HSE06 gives Ag on Mg's site in MgO (space group Fm-3m) (charge 0, spin 1/2, about D4h symmetry, nucleus: Mg with 6 O at 1.99 to 2.12 Å, 4.25 Å from the atom with the most spin, mean of 4 alike) (remark: the isotropic part lacks core polarization) a ²⁵Mg HFC principal component Aii (smallest in magnitude) of -0.53 MHz, a principal value of A(²⁵Mg) with the second-largest magnitude of -0.53 MHz and a largest-magnitude principal value of the ²⁵Mg hyperfine tensor of -1.08 MHz.
HSE06 gives Fe on Ga's site next to Mg on Ga's site in wurtzite GaN (space group P63mc) (charge -1, spin 5/2, about Cs symmetry, nucleus: Mg with 4 N at 2.03 to 2.05 Å, part of the defect, 3.16 Å from the atom with the most spin) (remark: the isotropic part lacks core polarization) a ²⁵Mg HFC principal component Aii (smallest in magnitude) of -0.13 MHz, a principal value of A(²⁵Mg) with the second-largest magnitude of -0.24 MHz and a largest-magnitude principal value of the ²⁵Mg hyperfine tensor of -0.65 MHz.